Calculated properties

1. 4H-carborundum (space group P63mc, hexagonal), vacancy-H pair (V_Si–H_i), 4H polytype, charge -1, spin 1, on the hexagonal site of Si, about C3v symmetry, nucleus: Si with 4 C at 1.88 to 1.89 Å, 4.65 Å from the atom with the most spin, mean of 3 alike: DD-PBE0 on HSE06 geometries (remark: the isotropic part lacks core polarization) Fermi-contact hyperfine coupling a for silicon-29 -1.44 MHz, ²⁹Si anisotropic hyperfine parameter b (with A∥ = a + 2b) -0.31 MHz
2. amorphous phase of In-Ga-Zn-O with 1:1:2 cation stoichiometry, In atom (with a share of the trapped electrons; neighbours O at 2.09, 2.12 and 2.15 Å; nearest metal Zn at 2.65 Å; 2.56 Å from the defect) at interstitial H (charge -1; as a hydroxyl; nearest metals In at 2.5 Å, In at 2.6 Å, Zn at 2.6 Å, Zn at 2.8 Å and In at 2.9 Å): r²SCAN (remark: such values missed their lab check, which had only other elements; a learned potential made the glass; metals trap two of the electrons, and in HSE06 such forms are almost never as stable as charge +1) indium-115 quadrupolar coupling C_Q 267 MHz, quadrupolar asymmetry 0.48
3. OH-terminated disordered RuO2 layer on Ru(0001) at 3.8 OH/nm², modelling native ruthenium oxide, reaction OH* + H2 → H* + H2O, 1.57 nm² supercell: optB88-vdW//r²SCAN+rVV10 (remark: not checked against measurements; its electronic state is in doubt; one patch of a glass that a learned potential made) energy change of reaction from isolated reactants to adsorbed products -0.66 eV, reaction energy to the fully separated products, referenced to the separated reactants 0.50 eV, energy of desorption of the volatile product 1.16 eV
4. B19 AuCd, single-crystalline, (010) top surface, in-plane current with I ⟂ [100], specularity parameter p = 0 at all surfaces: r²SCAN + a Boltzmann size-effect model (remark: not checked against measurements; its bulk resistivity comes from a calculation that missed its lab check) resistivity of a 5 nm wide square wire at 295 K 30.3 μΩ·cm, resistivity of a 10 nm wide square wire at 295 K 18.9 μΩ·cm, resistivity of a 20 nm wide square wire at 295 K 13.2 μΩ·cm